Crystal; Space group; Method; Remark; Result
Sn2NbTaZrHf; Aem2; PET-OMAD-S (machine-learned potential); -; bulk modulus B0 128 GPa
C7H10Se5; P1; BEEF-vdW; doubtful; CBM effective mass 3.18 m0
Sr3PbO4 (strontium lead oxide); Pm-3m; PBEsol; -; "C44 47.51 GPa; polycrystalline Poisson's ratio ν (Hill average) 0.263; vL (polycrystal) 5.088 km/s; S-wave velocity of the polycrystalline material 2.887 km/s; ΘD (elastic) 371.8 K"
ZnGa2SnN4 (zinc gallium tin nitride); Pm; SOGGA11; -; CBM effective mass 0.10 m0
Mg2Zn6S5Se3; P3m1; PBEsol; -; CBM effective mass 0.16 m0
Zr-Ni-Pt-Ga compound Zr8NiPtGa2; P422; PBEsol; -; bulk modulus B0 126 GPa
Pb2WTiO6 (lead tungsten titanium oxide); C2/m; HSE06; without LO-TO splitting; ω_max(Γ) 732 cm⁻¹
Cs2CdSnTeSe3; Cm; HSE06; -; formation energy -0.9 eV atom⁻¹